At the r2SCAN+rVV10 level, a film of cubic Al(111) on tetragonal TlInTe₂(100) (remark: this method failed a lab check: work of separation) shows a work of interfacial separation of 0.396 J/m^2.

At the r2SCAN+rVV10 with HSE06 band edges level, Pm-3m BaZrO3(110) on I-42m Cu2CdSiTe4(001), fit 2 shows a VBO (film − the substrate) of -2.91 eV and a CBO (film − the substrate) of 0.634 eV.

According to r2SCAN+rVV10, a film of cubic RuAl(111) on hexagonal Na₃As(0001) (remark: this method failed a lab check: work of separation) has a work of interfacial separation of 1.73 J/m^2.

According to r2SCAN+rVV10 with HSE06 band edges, Fd-3m NdPt2(100) on P4/nmm WO3(001) (remark: this method failed a lab check: a barrier's change between two metals on one substrate; 4f levels left out) has an electron injection barrier of -0.744 eV and a hole injection barrier of 2.41 eV.

At the a dielectric-dependent hybrid + spin-orbit coupling level, BaZr0.5Ti0.5O3/Ba0.5Ca0.5Hf0.5Ti0.5O3 on Ba0.5Ca0.5Hf0.5Ti0.5O3(001) shows a VBO (first layer − the second layer) of 0.147 eV, a calculated bandgap of the first layer of 4.12 eV and a calculated bandgap of the second layer of 4.56 eV.

At the r2SCAN+rVV10 with HSE06 band edges level, a bilayer with YOI on top of PbI₂ (remark: this method failed a lab check: barrier for holes) shows a VBO (bottom layer − the top layer) of 0.0574 eV.

At the r2SCAN meta-GGA level, WC on top of InAlAs₂(001) shows an interfacial energy per unit area (γ_int) of 2.79 J/m^2.

According to r2SCAN+rVV10, a film of monoclinic ZrSe₃(001) on hexagonal CuAlO₂(101̄0) has a work of interfacial separation of 0.412 J/m^2, a minimum atom–atom distance between film and substrate of 2.80 angstrom and a potential step due to the interface dipole of -0.248 eV.

According to HSE06 hybrid DFT, MgB₂O₄ (magnesium metaborate) (Pbcn) has a calculated minimum direct energy gap of 7.34 eV.

According to r2SCAN+rVV10, a film of hexagonal Ti₂InN(0001) on hexagonal SrIn₂P₂(0001), fit 2 (remark: this method failed a lab check: work of separation) has a work of interfacial separation of 2.96 J/m^2.

According to r2SCAN+rVV10 with HSE06 band edges, orthorhombic RuAl₂(001) with a hexagonal Mg(0001) overlayer (remark: this method failed a lab check: a barrier's change between two metals on one substrate) has an electron injection barrier of 0.711 eV and a hole injection barrier of -0.117 eV.

According to r2SCAN+rVV10, Mo(111)/ML WS₂ has a Wad (unrelaxed) of 1.55 J/m^2, an out-of-plane spacing between the 2D layer and the electrode of 2.00 angstrom, a work function Φ of the contact of 4.00 eV and a vacuum-level shift ΔE_vac upon sheet adsorption of 0.478 eV.